Computed values

Calculations on rhombohedral Be2Ag2RbF7 in R32, No. 155 with r2SCAN+SOC yield a valence-band spin splitting Δ_v of 27 meV and a CB spin splitting of 0.00 meV.

Calculations on LaGa3SnS7 in P21/c with r2SCAN+SOC yield a valence-band spin splitting Δ_v of 0.00 meV, a k-linear spin-splitting coefficient of the valence band of 0.00 eV Å, a CB spin splitting of 0.00 meV and a conduction-band spin-splitting constant α of 0.00 eV Å.

With r2SCAN+SOC, we obtain for rhombohedral Bi2SeS2 in R-3m, No. 166 a valence-band spin splitting Δ_v of 0.00 meV, a k-linear spin-splitting coefficient of the valence band of 0.00 eV Å, a CB spin splitting of 0.00 meV and a conduction-band spin-splitting constant α of 0.00 eV Å.

Calculations on orthorhombic BaAsF5 in Pbcm, No. 57 with r2SCAN+SOC yield a valence-band spin splitting Δ_v of 0.00 meV, a k-linear spin-splitting coefficient of the valence band of 0.00 eV Å, a CB spin splitting of 0.00 meV and a conduction-band spin-splitting constant α of 0.00 eV Å.

Calculations on monoclinic Ta2SnMg2O8 in C2/c, No. 15 with r2SCAN+SOC yield a valence-band spin splitting Δ_v of 0.00 meV, a k-linear spin-splitting coefficient of the valence band of 0.00 eV Å, a CB spin splitting of 0.00 meV and a conduction-band spin-splitting constant α of 0.00 eV Å.

With r2SCAN+SOC, we obtain for C12H22O4Pb in P-1 a valence-band spin splitting Δ_v of 0.00 meV, a k-linear spin-splitting coefficient of the valence band of 0.00 eV Å, a CB spin splitting of 0.00 meV and a conduction-band spin-splitting constant α of 0.00 eV Å.

Calculations on Ra2CrN3 in P-1 with r2SCAN+SOC yield a valence-band spin splitting Δ_v of 0.00 meV, a k-linear spin-splitting coefficient of the valence band of 0.00 eV Å, a CB spin splitting of 0.00 meV and a conduction-band spin-splitting constant α of 0.00 eV Å.

With r2SCAN+SOC, we obtain for orthorhombic BeSeO4·4H2O in Cmce, No. 64 a valence-band spin splitting Δ_v of 0.00 meV, a k-linear spin-splitting coefficient of the valence band of 0.00 eV Å, a CB spin splitting of 0.00 meV and a conduction-band spin-splitting constant α of 0.00 eV Å.

Calculations on monoclinic C10H12ClNO3 in P2_1, No. 4 with r2SCAN+SOC yield a valence-band spin splitting Δ_v of 1 meV and a CB spin splitting of 0.00 meV.

Calculations on monoclinic Ti2Ga2La8O19 in Pm, No. 6 with r2SCAN+SOC yield a valence-band spin splitting Δ_v of 27 meV and a CB spin splitting of 0.00 meV.

With r2SCAN+SOC, we obtain for monoclinic C16H12CdO5 in P2/c, No. 13 a valence-band spin splitting Δ_v of 0.00 meV, a k-linear spin-splitting coefficient of the valence band of 0.00 eV Å, a CB spin splitting of 0.00 meV and a conduction-band spin-splitting constant α of 0.00 eV Å.

Calculations on C26H24N2O4 in P-1 with r2SCAN+SOC yield a valence-band spin splitting Δ_v of 0.00 meV, a k-linear spin-splitting coefficient of the valence band of 0.00 eV Å, a CB spin splitting of 0.00 meV and a conduction-band spin-splitting constant α of 0.00 eV Å.

Calculations on orthorhombic ZrCuKSe3 in Cmcm, No. 63 with r2SCAN+SOC yield a valence-band spin splitting Δ_v of 0.00 meV, a k-linear spin-splitting coefficient of the valence band of 0.00 eV Å, a CB spin splitting of 0.00 meV and a conduction-band spin-splitting constant α of 0.00 eV Å.

Calculations on tetragonal OsBa3O7 in P4/mbm, No. 127 with r2SCAN+SOC yield a valence-band spin splitting Δ_v of 0.00 meV, a k-linear spin-splitting coefficient of the valence band of 0.00 eV Å, a CB spin splitting of 0.00 meV and a conduction-band spin-splitting constant α of 0.00 eV Å.

Calculations on CaAgIrF6 in P-31c with r2SCAN+SOC yield a valence-band spin splitting Δ_v of 0.00 meV, a k-linear spin-splitting coefficient of the valence band of 0.00 eV Å, a CB spin splitting of 0.00 meV and a conduction-band spin-splitting constant α of 0.00 eV Å.

Calculations on orthorhombic PbNa2Br4 in Cmmm, No. 65 with r2SCAN+SOC yield a valence-band spin splitting Δ_v of 0.00 meV, a k-linear spin-splitting coefficient of the valence band of 0.00 eV Å, a CB spin splitting of 0.00 meV and a conduction-band spin-splitting constant α of 0.00 eV Å.